Calculated properties

surface step Al(Me-amd)(CH3)2(ads) → Al(Me-amd)(CH3)(ads) + CH3(ads) on the Al/Ir termination of IrAl(110), Me-amd: N,N'-dimethylacetamidinate by rev-vdW-DF2 (remark: the barrier may be too low, as DFT didn't follow the whole path) => d(Al–C) at the transition state for the bond being cleaved 2.96 Å, ν_imag of the transition state (magnitude, slab frozen) 19 cm⁻¹, net Bader charge on the adsorbate in the activated complex 0.00 e, zero-point energy correction to the forward activation energy -0.05 eV
reaction Al(N(CH3)2)2(EtCp)* → Al(N(CH3)2)2* + (EtCp)* on Al/Ni-terminated NiAl(110) by rev-vdW-DF2 (remark: an earlier saddle may be higher) => d(Al–C) at the transition state for the bond being cleaved 3.07 Å, ν_imag of the transition state (magnitude, slab frozen) 74 cm⁻¹, net Bader charge on the adsorbate in the activated complex -0.23 e, zero-point energy correction to the forward activation energy -0.10 eV
splitting of Al(CH3)Cl* into co-products AlCl* and CH3* on the (111) face of nickel by rev-vdW-DF2 => d(Al–C) at the transition state for the bond being cleaved 2.38 Å, ν_imag of the transition state (magnitude, slab frozen) 76 cm⁻¹, net Bader charge on the adsorbate in the activated complex 0.81 e, zero-point energy correction to the forward activation energy -0.02 eV
reaction AlCpI* → AlI* + (Cp)* on Al-terminated Al3Ti(110) by rev-vdW-DF2 => d(Al–C) at the transition state for the bond being cleaved 2.76 Å, ν_imag of the transition state (magnitude, slab frozen) 17 cm⁻¹, net Bader charge on the adsorbate in the activated complex -0.91 e, zero-point energy correction to the forward activation energy -0.03 eV
splitting of Al(CH3)2I* into co-products Al(CH3)I* and CH3* on the (321) face of molybdenum by rev-vdW-DF2 (remark: the saddle is mainly another motion than the bond's breaking; a reactant or product has no intact minimum; further bonds break past the saddle) => d(Al–C) at the transition state for the bond being cleaved 2.00 Å, ν_imag of the transition state (magnitude, slab frozen) 42 cm⁻¹, net Bader charge on the adsorbate in the activated complex -0.25 e, zero-point energy correction to the forward activation energy -0.01 eV
Al(CH3)* → Al* + CH3* on Cu(111) by rev-vdW-DF2 => d(Al–C) at the transition state for the bond being cleaved 2.66 Å, ν_imag of the transition state (magnitude, slab frozen) 127 cm⁻¹, net Bader charge on the adsorbate in the activated complex 0.53 e, zero-point energy correction to the forward activation energy -0.04 eV
reaction Al(acac)(CH3)2* → Al(acac)(CH3)* + CH3* on Al/Co-terminated CoAl(110), acac: acetylacetonate by rev-vdW-DF2 (remark: the program warned about an electronic state) => d(Al–C) at the transition state for the bond being cleaved 3.14 Å, ν_imag of the transition state (magnitude, slab frozen) 23 cm⁻¹, net Bader charge on the adsorbate in the activated complex -1.33 e, zero-point energy correction to the forward activation energy -0.02 eV
reaction Al(C2H5)2(acac)* → Al(C2H5)(acac)* + C2H5* on Al-terminated θ-CuAl2(001), acac: acetylacetonate by rev-vdW-DF2 => d(Al–C) at the transition state for the bond being cleaved 2.26 Å, ν_imag of the transition state (magnitude, slab frozen) 47 cm⁻¹, net Bader charge on the adsorbate in the activated complex -1.78 e, zero-point energy correction to the forward activation energy -0.02 eV
Al(CH3)3F* → Al(CH3)2F* + CH3* on Al-terminated γ-TiAl(110) by rev-vdW-DF2 => d(Al–C) at the transition state for the bond being cleaved 2.45 Å, ν_imag of the transition state (magnitude, slab frozen) 48 cm⁻¹, net Bader charge on the adsorbate in the activated complex -1.03 e, zero-point energy correction to the forward activation energy 0.02 eV
elementary step Al(CH3)Cl* + * → AlCl* + CH3* on Al-terminated Al3Ta(110) by rev-vdW-DF2 (remark: the saddle has no imaginary mode on a rigid slab) => d(Al–C) at the transition state for the bond being cleaved 4.07 Å, net Bader charge on the adsorbate in the activated complex -0.98 e, zero-point energy correction to the forward activation energy -0.02 eV
reaction Al(hfac)(CH3)* → Al(hfac)* + CH3* on Ru(0001), hfac: hexafluoroacetylacetonate by rev-vdW-DF2 => d(Al–C) at the transition state for the bond being cleaved 2.46 Å, ν_imag of the transition state (magnitude, slab frozen) 205 cm⁻¹, net Bader charge on the adsorbate in the activated complex -0.29 e, zero-point energy correction to the forward activation energy -0.05 eV
reaction Al(CH3)3* → Al(CH3)2* + CH3* on Al-terminated RuAl(100) precovered with 1.9 tmm per nm², 1.07 nm² cell, tmm: trimethylenemethane by rev-vdW-DF2 => d(Al–C) at the transition state for the bond being cleaved 3.77 Å, ν_imag of the transition state (magnitude, slab frozen) 80 cm⁻¹, zero-point energy correction to the forward activation energy -0.01 eV
the reaction Al(CH3CH(CH2)CH3)3Cl* + ScCl2* → Al(CH3CH(CH2)CH3)2Cl* + Sc(CH3CH(CH2)CH3)Cl2* on Al/Sc-terminated Al3Sc(111) by rev-vdW-DF2 (remark: the saddle is only one stage's, and another may be higher; DFT didn't follow the whole path) => d(Al–C) at the transition state for the bond being cleaved 2.70 Å, C-Sc separation at the saddle point for the nascent bond 2.43 Å, ν_imag of the transition state (magnitude, slab frozen) 54 cm⁻¹, net Bader charge on the adsorbate in the activated complex -0.73 e, zero-point energy correction to the forward activation energy -0.02 eV
decomposition of adsorbed Al(CH3CH(CH2)CH3)2(Me-amd) to adsorbed Al(CH3CH(CH2)CH3)(Me-amd) and CH3CH(CH2)CH3 on the (110) surface of RhAl terminated by aluminum and rhodium, Me-amd: N,N'-dimethylacetamidinate by rev-vdW-DF2 => d(Al–C) at the transition state for the bond being cleaved 2.90 Å, ν_imag of the transition state (magnitude, slab frozen) 91 cm⁻¹, net Bader charge on the adsorbate in the activated complex -0.18 e, zero-point energy correction to the forward activation energy -0.02 eV